DFT results

Formula & Symmetry & Theory & min. optical phonon freq. at Γ (imag. as negative) [cm^-1] \\
\hline
CsAsH & C2/m & DFT (PBEsol) & 47.87 \\